r2SCAN run on La5Ru3In2 (space group I213) finished: absolute value of eQV_zz/h at the indium nucleus = 202 MHz, frequency of the uppermost In NQR line = 33.6 MHz
r2SCAN run on MgNi2In (space group P4/mmm) finished: absolute value of eQV_zz/h at the nickel nucleus = 1.78 MHz, frequency of the uppermost Ni NQR line = 0.979 MHz, V_zz(In) = 4.26 ×10²¹ V/m², indium electric field gradient (EFG) asymmetry parameter = 0.00, absolute value of eQV_zz/h at the indium nucleus = 79.6 MHz, frequency of the uppermost In NQR line = 13.3 MHz
r2SCAN run on Sr2MnCu3Ge4 (space group P-4m2) finished: absolute value of eQV_zz/h at the manganese nucleus = 6.43 MHz, frequency of the uppermost Mn NQR line = 1.93 MHz
r²SCAN+U run on Sc2HfVO6 (space group R3) finished: absolute value of eQV_zz/h at the vanadium nucleus = 0.485 MHz, frequency of the uppermost V NQR line = 0.104 MHz
r²SCAN+rVV10 run on RbLaTeSe (space group R3m) finished: absolute value of eQV_zz/h at the lanthanum nucleus = 18.1 MHz, frequency of the uppermost La NQR line = 3.87 MHz, V_zz(Te) = 1.72 ×10²¹ V/m², tellurium electric field gradient (EFG) asymmetry parameter = 0.00, V_zz(Se) = -0.08 ×10²¹ V/m², selenium electric field gradient (EFG) asymmetry parameter = 0.00
r2SCAN run on Sc4InGeC2 (space group P-6m2) finished: absolute value of eQV_zz/h at the germanium nucleus = 128 MHz, frequency of the uppermost Ge NQR line = 21.3 MHz, V_zz(C) = 0.47 ×10²¹ V/m², carbon electric field gradient (EFG) asymmetry parameter = 0.00
r²SCAN+rVV10 run on C6H6BBrO2 (space group P-1) finished: absolute value of eQV_zz/h at the bromine nucleus = 536 MHz, frequency of the uppermost Br NQR line = 268 MHz
r2SCAN run on TiNbNi (space group Fmmm) finished: absolute value of eQV_zz/h at the niobium nucleus = 91.8 MHz, frequency of the uppermost Nb NQR line = 14.4 MHz, V_zz(Ni) = -3.32 ×10²¹ V/m², nickel electric field gradient (EFG) asymmetry parameter = 0.49, absolute value of eQV_zz/h at the nickel nucleus = 13.0 MHz, frequency of the uppermost Ni NQR line = 6.74 MHz
r²SCAN+rVV10 run on KCu2NbSe4 (space group Ama2) finished: absolute value of eQV_zz/h at the niobium nucleus = 21.3 MHz, frequency of the uppermost Nb NQR line = 3.55 MHz
r2SCAN run on Ca2BN2Br (space group R-3m) finished: absolute value of eQV_zz/h at the boron nucleus = 3.56 MHz, frequency of the uppermost B NQR line = 1.78 MHz, V_zz(N) = -0.44 ×10²¹ V/m², nitrogen electric field gradient (EFG) asymmetry parameter = 0.00, absolute value of eQV_zz/h at the nitrogen nucleus = 0.217 MHz, frequency of the uppermost N NQR line = 0.163 MHz
r²SCAN+U run on Ca2TiNbO6 (space group P21/m) finished: absolute value of eQV_zz/h at the niobium nucleus = 56.0 MHz, frequency of the uppermost Nb NQR line = 9.31 MHz
r2SCAN run on HfZr2Pd9 (space group P4/mmm) finished: absolute value of eQV_zz/h at the zirconium nucleus = 1.12 MHz, frequency of the uppermost Zr NQR line = 0.335 MHz
r2SCAN run on Li6HfTi2N6 (space group P-3) finished: absolute value of eQV_zz/h at the hafnium nucleus = 478 MHz, frequency of the uppermost Hf NQR line = 102 MHz, V_zz(Ti) = 2.07 ×10²¹ V/m², titanium electric field gradient (EFG) asymmetry parameter = 0.00, absolute value of eQV_zz/h at the titanium nucleus = 12.4 MHz, frequency of the uppermost Ti NQR line = 2.65 MHz
r2SCAN run on K4IO6 (space group R-3c) finished: absolute value of eQV_zz/h at the oxygen nucleus = 7.47 MHz, frequency of the uppermost O NQR line = 2.08 MHz
r2SCAN run on Ca3Mg2In2 (space group Immm) finished: absolute value of eQV_zz/h at the indium nucleus = 353 MHz, frequency of the uppermost In NQR line = 58.2 MHz
r2SCAN run on Co2ZnGa5 (space group P42/m) finished: absolute value of eQV_zz/h at the zinc nucleus = 35.5 MHz, frequency of the uppermost Zn NQR line = 10.7 MHz